[r2SCAN meta-GGA] Li1 Ni3 O4 (space group I4/mmm): net moment = 0.00 μB per atom